Calculated properties

thermal ALD of cobalt films on Co(0001) from Co$_{2}$(CO)$_{8}$, with (CH$_{3}$)$_{3}$CNH$_{2}$ as the second reactant, doses: 10 Pa for 2 s then 100 Pa for 10 s, with 5 s purges by a mean-field microkinetic model on r2SCAN+rVV10//rev-vdW-DF2 (worse than guessing on published processes) (remark: this model missed its lab check; the model has no sink for the precursor's carbon, so any that stays limits growth; saturation is unsure, as dense layers rebuild the surface; unlimited, CVD-like growth from an endless supply of gas, with solid C favoured) -> net Co GPC at 200 °C 6800 atoms/nm², net Co GPC at 300 °C 140000 atoms/nm², net Co GPC at 400 °C 160000 atoms/nm²
thermal ALD of CoSi2 on Co/Si-terminated CoSi2(110) from Co(CH2CHCH2)(CO)3, then SiH2I2, doses: 10 Pa for 2 s then 100 Pa for 10 s, with 5 s purges by a mean-field microkinetic model on RPBE//rev-vdW-DF2 (worse than guessing on published processes) (remark: this model missed its lab check; the model has no sink for the precursor's carbon, so any that stays limits growth; some by-products' volatility is assumed; no growth of CoSi2; that may be false, as this functional puts deposition too far uphill; not yet steady) -> net Co GPC at 400 °C 0.0085 atoms/nm², net Si GPC at 400 °C 0.017 atoms/nm²
thermal ALD of CoSi on Co/Si-terminated CoSi(100) from Co(iPr-amd)2, then SiH2I2, doses: 10 Pa for 2 s then 100 Pa for 10 s, with 5 s purges, iPr-amd: N,N'-diisopropylacetamidinate by a mean-field microkinetic model on rev-vdW-DF2 (worse than guessing on published processes) (remark: this model missed its lab check; growth from the precursor alone may be false; the precursor already loosens a ligand as it lands; the model has no sink for the precursor's carbon, so any that stays limits growth; some by-products' volatility is assumed; no growth of CoSi, with solid Si3N4 favoured; that may be false, as this functional puts deposition too far uphill) -> net Co GPC at 200 °C 0.0092 atoms/nm², net Si GPC at 200 °C 0.018 atoms/nm²